In2AlP2As in P-3m1, neutral P-on-As antisite, 24-atom cell, from the pure elements | LDA | formation energy 0.1 eV
rhombohedral Cd2AsI in R3m, neutral Cd-on-As antisite, 28-atom cell, from the pure elements | PET-OMat-S+D3(BJ) (machine-learned potential) | formation energy 1.2 eV
Pb3Ti2SnO9 in Cmm2, neutral O vacancy (next to 2 Ti), 30-atom cell, from the pure elements | SevenNet-l3i5 (machine-learned potential) | formation energy 4.7 eV
NbWMo2S8 in P3m1, neutral S vacancy (site 6 of 8), 36-atom cell, from the pure elements | PBE+D3(BJ) | formation energy 3.4 eV
orthorhombic ordered Hf0.75Zr0.25O2 in Amm2, neutral Hf interstitial, 24-atom cell, from the pure elements | PW91 (remark: doubtful: it includes the strain energy of another functional's geometry) | formation energy 4.9 eV
monoclinic ordered NbAs0.25P0.75 in C2, neutral As-on-Nb antisite (site 2 of 3), 32-atom cell, from the pure elements | AM05 (remark: doubtful: it includes the strain energy of another functional's geometry) | formation energy 4.0 eV
orthorhombic ordered Ta0.5Nb0.5MoAl6 in Pmmm, neutral Al vacancy defect (site 3 of 6), 32-atom cell, from the pure elements | r²SCAN | formation energy 1.2 eV
tetragonal MgAl2S2Se2 in I41md, neutral Al vacancy defect, 28-atom cell, from the pure elements | revPBE (remark: doubtful: it includes the strain energy of another functional's geometry) | formation energy 5.0 eV
Cd4SSe2Te in P3m1, neutral Se vacancy (site 2 of 2), 32-atom cell, from the pure elements | GGA-PBEsol (remark: doubtful: it includes the strain energy of another functional's geometry) | formation energy 3.4 eV
rhombohedral Ge7SeTe6 in R3, neutral Te vacancy defect (site 2 of 2), 28-atom cell, from the pure elements | AM05 (remark: doubtful: it includes the strain energy of another functional's geometry) | formation energy 1.7 eV
Ca2NI in R-3m, neutral Ca vacancy, 28-atom cell, from the pure elements | LDA (remark: doubtful: it includes the strain energy of another functional's geometry) | formation energy 5.7 eV
tetragonal Si5C in I-4m2, neutral Si vacancy defect (site 2 of 3), 54-atom cell, Si-rich | PET-OMat-S (machine-learned potential) | formation energy 1.5 eV
trigonal ZrTi2N3 in P-3m1, neutral Zr-on-Ti antisite, 24-atom cell, from the pure elements | PET-OMat-S (machine-learned potential) | formation energy 0.1 eV
B-type Y2O3, neutral Y vacancy defect (site 2 of 3), 30-atom cell, O-rich | BLYP (remark: doubtful: it includes the strain energy of another functional's geometry) | formation energy 3.2 eV
rhombohedral ordered Mg0.5Zn0.5O in R-3m, neutral O vacancy defect, 28-atom cell, from the pure elements | GGA-PBEsol | formation energy 5.2 eV
B1 AlAs, neutral As-on-Al antisite, 54-atom cell, Al-rich | LAK (remark: doubtful) | formation energy 1.2 eV
tetragonal Re3MoO12 in P4/mmm, neutral O vacancy defect (site 5 of 5), 32-atom cell, from the pure elements | GGA-PBE (remark: doubtful) | formation energy 3.4 eV
hexagonal WSSe in P-6m2, neutral Se vacancy defect, 24-atom cell, from the pure elements | PET-OMat-S (machine-learned potential) (remark: doubtful: it includes the strain energy of another functional's geometry) | formation energy 2.7 eV
tetragonal WSi2 in I4/mmm, neutral interstitial B, 27-atom cell, from the pure elements | GGA-PBEsol | formation energy 3.4 eV
SnGeO2 in P4/nmm, neutral Sn vacancy, 32-atom cell, from the pure elements | LDA | formation energy 3.0 eV
rhombohedral ordered GeS0.5Se0.5 in R3m, neutral interstitial H, 28-atom cell, from the pure elements | GGA-PBE (remark: doubtful: it includes the strain energy of another functional's geometry) | formation energy 1.6 eV
tetragonal MgSc2Ga2 in P4/mbm, neutral Ga interstitial, 30-atom cell, from the pure elements | MS2 (remark: doubtful: it includes the strain energy of another functional's geometry) | formation energy 0.7 eV
YSc4N5 in Immm, neutral Y-on-Sc antisite (site 1 of 2), 30-atom cell, from the pure elements | PET-OMAD-S (machine-learned potential) | formation energy 0.7 eV
Cu3BiSe2O8Cl francisite, neutral Cu-on-Se antisite, 30-atom cell, from the pure elements | PET-OMat-S+D3(BJ) (machine-learned potential) | formation energy 2.6 eV
trigonal ordered MoSSe0.5Te0.5 in P3m1, neutral Se-on-Te antisite, 24-atom cell, from the pure elements | PBE+D3(BJ) | formation energy -0.8 eV
monoclinic CdZn2STe2 in Cm, neutral Te vacancy defect (next to 2 Cd and 2 Zn), 36-atom cell, from the pure elements | PET-OMat-S (machine-learned potential) | formation energy 2.0 eV
trigonal SnSi5C6 in P31m, neutral C vacancy defect (site 3 of 3), 36-atom cell, from the pure elements | GGA-PBEsol | formation energy 3.3 eV
SiGe in P1, neutral Ge vacancy (site 4 of 4), 32-atom cell, Si-rich | GGA-PBE (remark: doubtful: it includes the strain energy of another functional's geometry) | formation energy 3.3 eV
trigonal CdZn2O3 in P3m1, neutral O vacancy defect (site 4 of 6), 36-atom cell, from the pure elements | GGA-PBE | formation energy 3.2 eV
orthorhombic Pd2Si in Pnma, neutral Si vacancy defect, 24-atom cell, Pd-rich | LAK (remark: doubtful: it includes the strain energy of another functional's geometry) | formation energy -0.7 eV
rhombohedral ordered PbHf0.5Zr0.5O3 in R3m, neutral Pb vacancy defect (site 1 of 2), 30-atom cell, from the pure elements | SevenNet-l3i5+D3(BJ) (machine-learned potential) | formation energy 4.5 eV
HfTiO4 in P21, neutral Hf vacancy, 24-atom cell, from the pure elements | MACE-MPA-0 (machine-learned potential) | formation energy 14.9 eV